DFT results

| crystal | space group | method | result |
|---|---|---|---|
| TiSi$_3$C$_4$ | P3m1, trigonal | PET-OMAD-S (machine-learned potential) | shear modulus (Hill average) 105.1 GPa; Young's modulus (Hill average) 267.1 GPa; elastic constant C11 391.9 GPa; elastic constant C12 108.9 GPa; elastic constant C13 80.58 GPa; elastic constant C33 427.0 GPa |
| Pb$_3$Sr$_5$ | I4/mmm, tetragonal | DFT (PBE) | shear modulus (Hill average) 13.07 GPa; Young's modulus (Hill average) 32.46 GPa; highest zone-centre vibration of the computed cell 155.4 cm⁻¹; Poisson's ratio (Hill average) 0.242; longitudinal speed of sound in a polycrystal 2.605 km/s; transverse speed of sound in a polycrystal 1.520 km/s |
| Al$_2$CuRu | P4/mmm, tetragonal | PET-OMat-S (machine-learned potential) | shear modulus (Hill average) 86.49 GPa; Young's modulus (Hill average) 218.5 GPa; elastic constant C11 244.8 GPa; elastic constant C12 115.1 GPa; elastic constant C13 103.6 GPa; elastic constant C33 250.3 GPa |
| FeNbSb | F-43m, cubic | PET-OMAD-S (machine-learned potential) | shear modulus (Hill average) 71.32 GPa; Young's modulus (Hill average) 185.2 GPa; elastic constant C11 289.6 GPa; elastic constant C12 84.95 GPa; elastic constant C44 55.81 GPa; Poisson's ratio (Hill average) 0.298 |
| L12 ScPt3 | Pm-3m | PET-OMAD-S (machine-learned potential) | shear modulus (Hill average) 95.74 GPa; Young's modulus (Hill average) 247.9 GPa; elastic constant C11 294.7 GPa; elastic constant C12 154.1 GPa; elastic constant C44 117.7 GPa; Poisson's ratio (Hill average) 0.294 |
| Sc3AlN4 | Pm-3m | DFT (PBEsol) | shear modulus (Hill average) 170.0 GPa; Young's modulus (Hill average) 404.9 GPa; highest zone-centre vibration of the computed cell 560.9 cm⁻¹; energy of mixing from ScN and AlN in the Fm-3m structure 120.6 meV/atom; Poisson's ratio (Hill average) 0.191; longitudinal speed of sound in a polycrystal 10.19 km/s |
| AlBNAs | R3m, rhombohedral | PET-OMat-S (machine-learned potential) | shear modulus (Hill average) 96.79 GPa; Young's modulus (Hill average) 236.8 GPa; elastic constant C11 311.5 GPa; elastic constant C12 64.84 GPa; elastic constant C13 52.95 GPa; elastic constant C33 318.4 GPa |
| BAl$_2$AsSb$_2$ | I-4m2, tetragonal | DFT (PBEsol) | shear modulus (Hill average) 40.05 GPa; Young's modulus (Hill average) 101.3 GPa; elastic constant C11 129.1 GPa; elastic constant C12 31.26 GPa; elastic constant C13 50.77 GPa; elastic constant C33 121.8 GPa |